| crystal | system | theory | remark | result |
|---|---|---|---|---|
| elementary step MoCl4* → MoCl3* + Cl* on B-covered Mo(110) with 23.2 preadsorbed B atoms per nm² | 1.12 nm² cell | RPBE//rev-vdW-DF2 | the barrier may be too low, as DFT didn't follow the whole path | transition-state energy relative to the gas-phase reactant -1.29 eV; ΔΔE_TS (covered − clean, each vs. gas phase) 2.15 eV |
| HCOOH* → HCOO* + H* on Ru(0001) precovered with 9.8 CO/nm² | 1.02 nm² cell | rev-vdW-DF2 | this method missed its lab check on clean surfaces' barriers; any barrier to entering the layer is left out | transition-state energy relative to the gas-phase reactant -0.40 eV |